Computed values

lithium orthotantalate in Pmn21
functional: G0W0@r2SCAN
calculated excess of the least direct gap over the band gap by G0W0, before the exciton: 0.23 eV